Q: What does GGA-PBEsol give for hexagonal HfTa<sub>3</sub>B<sub>8</sub> in #191 (remark: doubtful)?
A: The mixing enthalpy with respect to P6/mmm HfB<sub>2</sub> and P6/mmm TaB<sub>2</sub> is -3.349 meV atom⁻¹.